Calculated properties

NiAl3O6 (P1)
functional: r2SCAN meta-GGA
remark: the magnetic order is undecided
maximum atomic magnetic moment μ$_{max}$: 0.86 Bohr magnetons
μ$_{0M}$: 0.13 T
energy change from FM to the most stable non-FM ordering: 1 meV per magnetic atom

RuVO$_4$ (Cc)
functional: r2SCAN+U
remark: the magnetic order is undecided
maximum atomic magnetic moment μ$_{max}$: 0.53 Bohr magnetons
μ$_{0M}$: 0.00 T
spin polarization ratio at the Fermi energy (absolute value): 0.00 %
energy change from FM to the most stable non-FM ordering: -2.7 meV per magnetic atom

ScTi$_3$Sb$_4$ (R3)
functional: r2SCAN+rVV10
remark: the magnetic order is undecided
maximum atomic magnetic moment μ$_{max}$: 0.21 Bohr magnetons
μ$_{0M}$: 0.00 T
spin polarization ratio at the Fermi energy (absolute value): 0.00 %
energy change from FM to the most stable non-FM ordering: -1 meV per magnetic atom

Cr$_3$Ni$_3$Pd (Cm)
functional: r2SCAN meta-GGA
maximum atomic magnetic moment μ$_{max}$: 2.91 Bohr magnetons
μ$_{0M}$: 0.00 T
spin polarization ratio at the Fermi energy (absolute value): 0.00 %
energy change from FM to the most stable non-FM ordering: -323 meV per magnetic atom